Simulation summary

Q: What does PBEsol give for ordered Ga₀.₅Al₀.₅As (space group #156)?
A: The computed minimum vertical band gap is 0.694 eV.

Q: What does MGGAC give for Si (space group #12) (+1.5% biaxial strain in the (001) plane)?
A: The computed minimum vertical band gap is 0.961 eV.
Experiment gives unstrained Si (Fd-3m) a smallest direct gap of 3.4 eV (300 K).

Task: estimate the LDA result for BaSO₄ (space group #141).
Answer: computed minimum vertical band gap 5.547 eV

Task: estimate the r2SCANh+SOC result for HP-Bi₂O₃ (-1.6% biaxial strain in the (10-10) plane).
Answer: computed minimum vertical band gap 2.650 eV, ΔE vs. the undeformed cell 2.587 meV/atom and half-trace of the in-plane stress tensor (compression negative) -1.679 GPa
As measured, unstrained Bi2O3 (β, tetragonal, P-421c) has a band gap of 2.58 eV.